Simulation summary

Formula, Case, Method, Remark, Vertical level above valence band of 4H-SiC (charge 0 to -1) [eV], Relaxation energy after the vertical transition (charge 0 to -1) [eV], Vertical level above valence band of 4H-SiC (charge -1 to 0) [eV], Relaxation energy after the vertical transition (charge -1 to 0) [eV], Mass-weighted displacement ΔQ between the charge states (0/-1) [amu^½ Å]
interstitial C near the nitrided SiO2/4H-SiC(11-20) interface, "2.3 Å into the 4H-SiC from interface 2, bonded to 1 C + 1 N + 1 Si at charge +2, bonded to 4 Si at charge -1", HSE06, one site in one model; the defect moves or rebonds away from this site; its depth differs with its charge; this method missed its lab check; includes rebonding, 3.61, 0.56, 2.36, 0.69, 6.2